Compound  Symmetry  Case  Functional  Remark  Result
L12 TiCo3  Pm-3m  +1.2% biaxial strain in the (110) plane  LAK  doubtful  N(E) within ~0.2 eV of E_F 0.676 states/eV per atom; avg. Fermi velocity v_F 2.962 10⁵ m/s; spin polarization around the Fermi energy -91.60 %; maximum local spin moment 1.439 Bohr magnetons
ZrTa₂C  #65  (001) in-plane biaxial strain of +2%, no out-of-plane cell relaxation  HSE06  -  N(E) within ~0.2 eV of E_F 0.525 states/eV per atom; avg. Fermi velocity v_F 4.085 10⁵ m/s; E_strain 18.96 meV atom⁻¹; mean in-plane stress (negative in compression) 8.897 GPa
Na₂CuSiS₂Se₂  #42  -  HSE06  -  N(E) within ~0.2 eV of E_F 0.203 states/eV per atom
TiTaNb₂  #47  using the TiTaW₂ cell parameters  HSE06  -  N(E) within ~0.2 eV of E_F 1.210 states/eV per atom; avg. Fermi velocity v_F 5.084 10⁵ m/s
Ta₃Ni  #223  -  r2SCAN  -  N(E) within ~0.2 eV of E_F 0.925 states/eV per atom
La₂AgSi₃  #187  -  WC  -  N(E) within ~0.2 eV of E_F 0.593 states/eV per atom
RuCo4Al5  P4/mmm  -  HSE06  -  N(E) within ~0.2 eV of E_F 0.166 states/eV per atom
Ca₂Ni₃  #164  using the Sr₂Ni₃ cell parameters  OFR2  -  N(E) within ~0.2 eV of E_F 0.934 states/eV per atom
CaIrCoSi₂  #119  -  optPBE-vdW  -  N(E) within ~0.2 eV of E_F 0.350 states/eV per atom
YAu₂  #139  -  LDA  -  N(E) within ~0.2 eV of E_F 0.351 states/eV per atom; avg. Fermi velocity v_F 6.711 10⁵ m/s
Sr₂AgGa  #225  -  PBEsol  -  N(E) within ~0.2 eV of E_F 0.770 states/eV per atom; avg. Fermi velocity v_F 4.255 10⁵ m/s; Voigt–Reuss–Hill shear modulus 17.18 GPa; VRH Young's modulus 44.04 GPa; elastic constant C11 46.62 GPa; elastic constant C12 27.12 GPa
MgCu4Sn  F-43m  +2% biaxial strain in the (001) plane  AM05  -  N(E) within ~0.2 eV of E_F 0.160 states/eV per atom
NaO₂F₂  #12  -  r2SCAN+rVV10  -  N(E) within ~0.2 eV of E_F 0.408 states/eV per atom
InGa₂AlN₂As₂  #6  -  HISS  -  N(E) within ~0.2 eV of E_F 0.058 states/eV per atom
BaLu2Se3  P-3m1  -  HSE06  -  N(E) within ~0.2 eV of E_F 0.361 states/eV per atom
Ti2C  Pnnm  on the lattice of Sc2C  HSE06  -  N(E) within ~0.2 eV of E_F 0.587 states/eV per atom
Li₂Cd₂PBi  #160  -  PBEsol  -  N(E) within ~0.2 eV of E_F 0.051 states/eV per atom; Voigt–Reuss–Hill shear modulus 23.28 GPa; VRH Young's modulus 59.73 GPa; elastic constant C11 74.54 GPa; elastic constant C12 33.89 GPa; elastic constant C13 26.71 GPa
L12 Pt₃Al  -  (110) biaxial strain, ε = +1.6%  optB86b-vdW  -  N(E) within ~0.2 eV of E_F 0.704 states/eV per atom; avg. Fermi velocity v_F 3.778 10⁵ m/s; E_strain 9.433 meV atom⁻¹; mean in-plane stress (negative in compression) 6.201 GPa
Re5Ga  Cmmm  -3% biaxial strain in the (100) plane  PBEsol  -  N(E) within ~0.2 eV of E_F 0.911 states/eV per atom; E_strain 38.57 meV atom⁻¹; mean in-plane stress (negative in compression) -15.02 GPa
Mo₃In  #223  -  WC  -  N(E) within ~0.2 eV of E_F 0.539 states/eV per atom
Mg2La2Pd  I4/mmm  +3% biaxial strain in the (001) plane  vdW-DF-C09  doubtful  N(E) within ~0.2 eV of E_F 0.898 states/eV per atom
AgCuAl  #164  using the PtCuAl cell parameters  WC  -  N(E) within ~0.2 eV of E_F 0.217 states/eV per atom
Hf₃CN₂  #71  -  optB86b-vdW  -  N(E) within ~0.2 eV of E_F 0.259 states/eV per atom
PdNi2Ga  P4/mmm  on the lattice of PdNi2Al  rMS-RPBEl  -  N(E) within ~0.2 eV of E_F 0.572 states/eV per atom; avg. Fermi velocity v_F 3.150 10⁵ m/s; spin polarization around the Fermi energy -61.92 %; maximum local spin moment 0.465 Bohr magnetons
RhPt₂Sn  #123  -  HSE06  -  N(E) within ~0.2 eV of E_F 0.497 states/eV per atom; avg. Fermi velocity v_F 3.544 10⁵ m/s; Voigt–Reuss–Hill shear modulus 94.46 GPa; VRH Young's modulus 249.5 GPa; elastic constant C11 341.0 GPa; elastic constant C12 181.5 GPa
Sm₂Ag₂ZnHgGa₄  #21  -  PBEsol  -  N(E) within ~0.2 eV of E_F 2.436 states/eV per atom; spin polarization around the Fermi energy 80.55 %; maximum local spin moment 5.432 Bohr magnetons
RuRh2Pt  I-4m2  -  HSEsol  -  N(E) within ~0.2 eV of E_F 0.855 states/eV per atom; avg. Fermi velocity v_F 5.992 10⁵ m/s
Rh₃CuNi₄  #123  -  PBEsol  -  N(E) within ~0.2 eV of E_F 1.637 states/eV per atom; spin polarization around the Fermi energy -4.09 %; Voigt–Reuss–Hill shear modulus 106.2 GPa; VRH Young's modulus 277.7 GPa; elastic constant C11 390.8 GPa; elastic constant C12 143.5 GPa
Ta₂SiC  #194  -  HSE06  -  N(E) within ~0.2 eV of E_F 0.271 states/eV per atom; Voigt–Reuss–Hill shear modulus 124.1 GPa; VRH Young's modulus 317.9 GPa; elastic constant C11 334.0 GPa; elastic constant C12 170.1 GPa; elastic constant C13 198.7 GPa
RhPt₂  #164  -  r2SCAN  -  N(E) within ~0.2 eV of E_F 1.758 states/eV per atom; avg. Fermi velocity v_F 3.688 10⁵ m/s; Voigt–Reuss–Hill shear modulus 89.64 GPa; VRH Young's modulus 242.6 GPa; elastic constant C11 397.9 GPa; elastic constant C12 224.3 GPa
W₂IrCo  #139  -  PBEsol  -  N(E) within ~0.2 eV of E_F 0.486 states/eV per atom; avg. Fermi velocity v_F 6.445 10⁵ m/s; Voigt–Reuss–Hill shear modulus 164.9 GPa; VRH Young's modulus 424.9 GPa; elastic constant C11 455.6 GPa; elastic constant C12 317.1 GPa
Fe₄Al₃  #139  +4.5% strain applied along the [001] axis  r2SCAN+SOC  -  N(E) within ~0.2 eV of E_F 0.460 states/eV per atom; maximum local spin moment 2.593 Bohr magnetons; magnitude of the largest atomic orbital magnetic moment 0.050 Bohr magnetons